Simulation summary

compound; space group; system; method; remark; largest displacement magnitude among host-lattice atoms [angstrom]
trigonal CaInVF6; P312, #149; neutral Ne at an interstitial site, cell size N_atoms = 27; DFT (PBEsol); -; 0.156
rhombohedral Ga5AlN4P2; R3, #146; neutral interstitial N, cell size N_atoms = 24; DFT (r2SCAN); -; 0.567
trigonal Cd2HgZn3S6; P3m1, #156; neutral Li at an interstitial site, cell size N_atoms = 36; DFT (r2SCAN); -; 0.443
LaScC; Pmmn; neutral Sc interstitial, 36-atom cell; DFT (r2SCAN); doubtful: the result may have an error that comes from the set-up or the analysis; 2.787
orthorhombic Cs2Ni3S4; Fmmm, #69; neutral interstitial S, cell size N_atoms = 36; hybrid DFT (HSE06); -; 0.396
Ca3IrSn3; P-1; neutral Ca interstitial, 28-atom cell; DFT (r2SCAN); -; 0.521
YPdAs; P4/nmm; neutral N interstitial, 24-atom cell; DFT (r2SCAN); -; 0.255
monoclinic Rb2Ag2ZrSe2Te2; C2, #5; neutral interstitial Se, cell size N_atoms = 36; hybrid DFT (HSE06); -; 1.016